Formula; Symmetry; Case; Method; Remark; Result
Ga5Al2As3Sb4; Imm2; neutral Ga-on-Sb antisite (next to 2 Al and 2 Ga), 28-atom cell; PBEsol; -; calculated gap between filled and empty levels 0.000 eV
lithium; -; (0001)-oriented film, ca. 15 Å thick, outermost lithium exchanged for magnesium; HSE06; -; calculated band gap 0.00 eV
LaPd2GeSb; P4/nmm; (110) surface plane, 4.5 Å thick film; r2SCAN+SOC; doubtful: it includes the strain energy of another functional's geometry; surface energy 1.01 J/m²
Mg2Y3Sc intermetallic; P4/mmm; neutral yttrium-site vacancy (V(Y)) (next to 8 Mg and 6 Y), 54 atoms per supercell; r2SCAN+rVV10; -; density of states within about 0.4 eV of the Fermi level 1.254 states/eV per atom
Sc2V2GeSi; P4mm; -; LDA; -; "density of states within about 0.4 eV of the Fermi level 0.867 states/eV per atom; largest spin moment on one atom 0.000 μB"
SrCa2MgAu4 intermetallic; R-3m; copper substituting for magnesium (Cu(Mg)), 1/4 substitution; PBEsol; -; density of states within about 0.4 eV of the Fermi level 0.508 states/eV per atom
Hf3Co4Ge2Si2; Immm; neutral germanium-site vacancy (V(Ge)), 33 atoms per supercell, pure elements as reference; AM05; doubtful: it includes the strain energy of another functional's geometry; formation energy 3.21 eV
ramsdellite titanium dioxide; -; indium substituting for titanium (In(Ti)), 1/8 substitution; PBEsol; doubtful; "net spin moment of the cell 0.339 μB; largest spin moment on one atom 0.073 μB"